Calculated properties

r2SCAN+rVV10 run on δ′-SrSiO3 (P21/c), B substituting for Si (site 1 of 2), 1 in 8 finished: net spin moment of the cell = 1 μB, largest spin moment on one atom = 0.377 μB
PBEsol run on Cd1 S1 (Cm, No. 8), As_S (site 4 of 6), on 1 of 24 sublattice sites (remark: doubtful: the moment doesn't fit the electron count, so bands are partly filled on this k-mesh) finished: net spin moment of the cell = 0.556 μB, largest spin moment on one atom = 0.180 μB
PBEsol run on Ge1 Ni2 O4 (Fd-3m, No. 227), Pd_Ni, on 1 of 8 sublattice sites (remark: doubtful) finished: net spin moment of the cell = 12.08 μB
LDA run on cubic InP (F-43m, No. 216), Fe_In, on 1 of 16 sublattice sites (remark: doubtful: the run may have ended in a false, metastable or unconverged electronic or spin state) finished: net spin moment of the cell = 0.002 μB, largest spin moment on one atom = 0.001 μB
TASK run on ordered Cs0.5Rb0.5CaBi (P4mm, No. 99), Va_Cs^{0}, 24 atoms/cell (remark: doubtful: the moment doesn't fit the electron count, so bands are partly filled on this k-mesh) finished: net spin moment of the cell = 0.501 μB, largest spin moment on one atom = 0.049 μB
HISS run on Ga2 Mn1 O8 Sb1 (Cmmm, No. 65), In_Ga, on 1 of 4 sublattice sites finished: net spin moment of the cell = 4 μB
PBEsol run on As5 In6 P1 (R3, No. 146), O_As (site 2 of 3), on 1 of 20 sublattice sites (remark: doubtful) finished: net spin moment of the cell = 0.497 μB, largest spin moment on one atom = 0.014 μB
N12 run on Ni2P2O7 (C2/m), neutral O vacancy (site 3 of 3), 33-atom cell (remark: not the ground state) finished: net spin moment of the cell = 12 μB, largest spin moment on one atom = 1.595 μB
GAM run on Cd7HgS2Se6 (P3m1), neutral Cd vacancy (site 2 of 3), 32-atom cell (remark: doubtful: the moment doesn't fit the electron count, so bands are partly filled on this k-mesh) finished: net spin moment of the cell = 0.756 μB, largest spin moment on one atom = 0.092 μB
r2SCAN run on rhombohedral β-CuCNS, Al_C, on 1 of 13 sublattice sites finished: net spin moment of the cell = 1 μB, largest spin moment on one atom = 0.466 μB
BEEF-vdW run on Ruddlesden-Popper Sr3Mn2O7, Va_Mn^{0}, 48 atoms/cell (remark: not the ground state) finished: net spin moment of the cell = 17 μB, largest spin moment on one atom = 2.599 μB
AK13 run on rhombohedral LiNbO3 (R3c, No. 161), Hf_Li, on 1 of 8 sublattice sites finished: net spin moment of the cell = 3.004 μB, largest spin moment on one atom = 0.482 μB
GAM run on Fe1 O6 Ru1 Sr2 (C2/m, No. 12), Va_Ru^{0}, 40 atoms/cell finished: net spin moment of the cell = 23.9 μB, largest spin moment on one atom = 3.248 μB
LDA run on As2 Au3 K1 Na2 (R-3m, No. 166), Va_As^{0}, 32 atoms/cell (remark: doubtful) finished: net spin moment of the cell = 0.001 μB, largest spin moment on one atom = 0.000 μB
HSE06 run on CaGe3S4 (Pm), Al substituting for Ge (site 1 of 3), 8.33% Al (remark: doubtful) finished: net spin moment of the cell = 0.000 μB, largest spin moment on one atom = 0.000 μB
PBEsol run on F6 Li1 V1 (C2/m, No. 12), Va_Li^{0}, 32 atoms/cell (remark: doubtful) finished: net spin moment of the cell = 1 μB
r2SCAN run on LiCaAlN2 (P21/c), In substituting for Ca, 1 in 8 finished: net spin moment of the cell = 1 μB, largest spin moment on one atom = 0.153 μB
HISS run on 1T-VSe2, Sb_Se, on 1 of 18 sublattice sites finished: net spin moment of the cell = 11.62 μB, largest spin moment on one atom = 1.842 μB
MS-B86bl run on Ga5 In1 S6 (P3m1, No. 156), Pb_In, on 1 of 4 sublattice sites (remark: doubtful: the moment doesn't fit the electron count, so bands are partly filled on this k-mesh) finished: net spin moment of the cell = 0.556 μB, largest spin moment on one atom = 0.124 μB
r2SCAN run on Ba3 O6 W1 (C2/m, No. 12), Rb_Ba (5-fold site), on 1 of 12 sublattice sites finished: net spin moment of the cell = 0.994 μB, largest spin moment on one atom = 0.121 μB
r2SCAN run on In2Ga4Te3S3, Sb substituting for Te (next to 1 Ga and 2 In) in a sheet, 16.7% Sb (remark: doubtful) finished: net spin moment of the cell = 0.333 μB, largest spin moment on one atom = 0.047 μB
r2SCAN+rVV10 run on wurtz-stannite Ag2CdGeS4, Be_Ge, on 1 of 4 sublattice sites (remark: doubtful: the moment doesn't fit the electron count, so bands are partly filled on this k-mesh) finished: net spin moment of the cell = 0.863 μB, largest spin moment on one atom = 0.156 μB
LDA run on karrooite (MgTi2O5) (Cmcm, No. 63), Na_Mg, on 1 of 6 sublattice sites (remark: doubtful: the moment doesn't fit the electron count, so bands are partly filled on this k-mesh) finished: net spin moment of the cell = 0.894 μB, largest spin moment on one atom = 0.104 μB
HSE06 run on Ba2 Mg2 O1 Sb2 (P63/mmc, No. 194), Va_Ba^{0} (6-fold site), 42 atoms/cell (remark: doubtful) finished: net spin moment of the cell = 0.500 μB, largest spin moment on one atom = 0.062 μB